[rev-vdW-DF2] AlMgSi [P4/nmm, No. 129]: lowest optical phonon frequency at Γ (imaginary shown as negative) = 120.8 1/cm
[PBEsol] Al2YLaO6 [R32, No. 155], ε_[11-20] = +2.4%, uniaxial (remark: doubtful: the cells may differ in a second way, such as a distortion that only some of them made, so their differences needn't come from the stated change): lowest optical phonon frequency at Γ (imaginary shown as negative) = -86.41 1/cm, one-third of the trace of the high-frequency dielectric tensor = 4.511
[SevenNet-0 (machine-learned potential)] RbScCuN2 [P-4m2]: lowest optical phonon frequency at Γ (imaginary shown as negative) = -50.04 1/cm
[PBE+D3(BJ)] Br2Cl3F3 [Cm]: lowest optical phonon frequency at Γ (imaginary shown as negative) = 14.93 1/cm
[PBE] BiAgO2 [R-3m, No. 166]: lowest optical phonon frequency at Γ (imaginary shown as negative) = 36.11 1/cm, one-third of the trace of the high-frequency dielectric tensor = 6.446, directionally averaged long-wavelength refractive index = 2.539, birefringence Δn (ne − no) = -0.291
[PET-OMAD-S (machine-learned potential)] CuO [P4_2/mmc, No. 131], at the lattice parameters of AgO: lowest optical phonon frequency at Γ (imaginary shown as negative) = 122.5 1/cm
[PBEsol] In2NP [Pmc2_1, No. 26], ε_[100] = +2%, uniaxial: lowest optical phonon frequency at Γ (imaginary shown as negative) = 58.13 1/cm
[PET-OMat-S (machine-learned potential)] Sn3MoS8 [R-3m, No. 166]: lowest optical phonon frequency at Γ (imaginary shown as negative) = 49.83 1/cm
[PBEsol] Co3IrSi4 [R3]: lowest optical phonon frequency at Γ (imaginary shown as negative) = 146.2 1/cm
[MACE-MPA-0 (machine-learned potential)] CaBa3Sb2O [P4/mmm, No. 123]: lowest optical phonon frequency at Γ (imaginary shown as negative) = -105.2 1/cm
[PBE+D3(BJ)] NbSe2Br2 [C2/m, No. 12], +2.4% biaxial strain parallel to (001): lowest optical phonon frequency at Γ (imaginary shown as negative) = 52.84 1/cm
[PBEsol] Cd2SeTe [P-4m2]: lowest optical phonon frequency at Γ (imaginary shown as negative) = 37.48 1/cm
[SevenNet-l3i5 (machine-learned potential)] NbCd [Pmma]: lowest optical phonon frequency at Γ (imaginary shown as negative) = -43.92 1/cm
[r2SCAN] ZnHgSe2 [P-4m2]: lowest optical phonon frequency at Γ (imaginary shown as negative) = 30.97 1/cm
[SevenNet-l3i5 (machine-learned potential)] GaCuS2 [P6_3/mmc, No. 194]: lowest optical phonon frequency at Γ (imaginary shown as negative) = 16.30 1/cm
[MACE-MPA-0 (machine-learned potential)] RuCoSi4 [R-3m]: lowest optical phonon frequency at Γ (imaginary shown as negative) = 85.92 1/cm